Crystal	System	Method	Remark	Harmonic wavenumber [cm-1]
SiO2(101) (α-cristobalite, 4.9 single silanols/nm²)	band of the antisymmetric Hf-Cl stretch of Cl bonded to Hf (one mode per cell) at the reacting site before the step O-HfCl3* + H2Se → O-HfCl2(SeH)* + HCl (earlier: HfCl4 binds at O-H and loses Cl as HCl), 1.6 nm² surface cell	DFT (PBEsol)	such values missed their lab check in r2SCAN+rVV10; less sure, as it couples to atoms that were held	348
(0001)-oriented β-Si3N4 with 6.0 NH2 and 6.0 NH surface species per nm²	loss peak (mostly the N-H stretch of weakly hydrogen-bonded NH bonded to two Si) in the infrared difference spectrum (after less before, reacting groups only, field normal to the surface, 20 cm-1 line width) of the step N-H* + HfI4 → N-HfI3* + HI, 1.5 nm² surface cell	r²SCAN+rVV10	such values missed their lab check in r2SCAN+rVV10; the product may have lower forms	3393